When the reaction Ru(tmm)(CO)3 → Ru(tmm)(CO)2* + CO* (Ru(tmm)(CO)3 = tricarbonyl(trimethylenemethane)ruthenium) at a full inhibitor layer of 3-hexyne (bound by hexyne → C6H9* + ½ H2; 3.2 per nm²), less one molecule per cell, on clean (0001) surface of ruthenium (1.57 nm² cell) is calculated with r2SCAN+rVV10 (remark: the inhibitors move aside, over an unknown barrier), the TS Ru···C distance, shorter reacting contact is 2.66 Å, the reacting Ru-C distance at the transition state (longer of two) is 2.73 Å and the d(Ru–Ru) of the reacting atoms at the TS is 2.92 Å.

When the reaction Ru(tmm)(CO)3 → Ru(tmm)(CO)2* + CO* (Ru(tmm)(CO)3 = tricarbonyl(trimethylenemethane)ruthenium) at a full inhibitor layer of benzenethiol (bound by PhSH → C6H5S* + ½ H2; 5.4 per nm²), less one molecule per cell, on clean (111) surface of copper (1.48 nm² cell) is calculated with r2SCAN+rVV10 (remark: the inhibitors move aside, over an unknown barrier), the reacting Ru-C distance at the transition state is 2.53 Å and the reacting C-Cu distance at the transition state is 1.86 Å.